Calculated properties

Compound & Case & Method & Remark & Result \\
\hline
aqueous-phase rupture of the Si-H bond of Si(OSiH₃)(SiH₃)₂-H (Si native oxide cluster) by OH⁻ accompanied by N(CH₃)₄⁺ & 3 additional explicit water molecules, 1 M preassociated etchant, associative pathway & r2SCAN-D4/SMD//B3LYP-D4 & this method missed its lab check; the change with temperature is unreliable; rough, as its top isn't a saddle & log10 of the Eyring rate constant per bond (s⁻¹) at 80 °C and 1 M preassociated etchant 6.5 \\
aqueous cleavage of the Si-Ge bond of SiH2-Ge on an edge of a ten-atom cage cut from silicon and capped with H, as on a (100) face, with Si elsewhere (a cluster model of SiGe) by HF & explicit solvation by 3 further H2O, 1 mol dm⁻³ etchant, by an associative mechanism & r2SCAN-D4/SMD//B3LYP-D4 & this method missed its lab check; the change with temperature is unreliable; rough, as its top isn't a saddle; ωB97M-V's barriers for Ge and SiGe are far above those from measured etch rates & per-bond log10 TST rate (rate in s⁻¹) for 1 M etchant at T = 80 °C -2.7 \\
aqueous cleavage of the Ga-O bond of Ga(OH)2(H2O)-OZn(OH)(H2O)2 (a cluster model of an oxide of In, Ga, Zn or Sn, such as IGZO or ITO) by H2O2 (keeping its O-O bond) & 3 additional explicit water molecules, 1 M etchant, pathway in which the metal first binds the incoming group & PBE0-D3(BJ)/SMD//B3LYP-D4 & this method missed its lab check; the change with temperature is unreliable; the metal has fewer neighbors than in many solids, so may react far more easily than its film; the metal may hold too few waters; ωB97M-V's barriers on metals are below measured ones; forms with a further bridge, which can be much lower, were left out & per-bond log10 TST rate (rate in s⁻¹) for 1 M etchant at T = 80 °C 5.3 \\
the aqueous cleavage of the Y-O bond of YF2(H2O)-OY(OH)2(H2O) (a cluster model of Y2O3) by HF with H3O⁺ & 3 further explicit waters, etchant at 1 mol/L, its parts already together, a path on which the metal first binds the new group & r2SCAN-D4/SMD//B3LYP-D4 & this method missed its lab check; the change with temperature is unreliable; the metal has fewer neighbors than in many solids, so may react far more easily than its film; the metal may hold too few waters; ωB97M-V's barriers on metals are below measured ones; forms with a further bridge, which can be much lower, were left out & log10 of the Eyring rate constant per bond (s⁻¹) at 80 °C and 1 M preassociated etchant 6.4 \\
reaction in which H₂SO₅ oxidizes the Si-Si bond of the silicon model cluster Si(SiH₃)₂F-SiH₃ in water & 3 more explicit waters, c(etchant) = 1 mol/L, etchant preassembled, oxidation in multiple steps & ωB97M-V/C-PCM//B3LYP-D4 & this method missed its lab check; the change with temperature is unreliable & log10 of the Eyring rate constant per bond (s⁻¹) at 80 °C and 1 M preassociated etchant -7.2; log10 of the Eyring rate constant per bond (s⁻¹) at 130 °C and 1 M preassociated etchant -5.9 \\
OH⁻-induced splitting of MoO₂(OH)-OMoO₂OH (MoO₃ model cluster) at its Mo–O bond under aqueous conditions & no further explicit solvent waters, etchant at 1 M, hydrolysis pathway & ωB97M-V/C-PCM//B3LYP-D4 & this method missed its lab check; the change with temperature is unreliable; the metal has fewer neighbors than in many solids, so may react far more easily than its film; the metal may hold too few waters; with so few waters the barrier may be far off; ωB97M-V's barriers on metals are below measured ones; forms with a further bridge, which can be much lower, were left out & per-bond log10 TST rate (rate in s⁻¹) for 1 M etchant at T = 80 °C 8.8 \\
the aqueous oxidation of the Ge-Si bond of GeH(SiH3)2-SiH3 (a cluster model of SiGe) by H2O2 with HCl & 3 further explicit waters, etchant at 1 mol/L, its parts already together, one-step oxidation & PBE0-D3(BJ)/SMD//B3LYP-D4 & this method missed its lab check; the change with temperature is unreliable; ωB97M-V's barriers for Ge and SiGe are far above those from measured etch rates & log10 of the Eyring rate constant per bond (s⁻¹) at 80 °C and 1 M preassociated etchant -7.1 \\
the aqueous cleavage of the Si-Si bond of SiF3-Si(OH)3 (a cluster model of silicon) by HF2⁻ & 3 further explicit waters, etchant at 1 mol/L, associative path & ωB97M-V/C-PCM//B3LYP-D4 & this method missed its lab check; the change with temperature is unreliable & per-bond log10 TST rate (rate in s⁻¹) for 1 M etchant at T = 80 °C 5.7 \\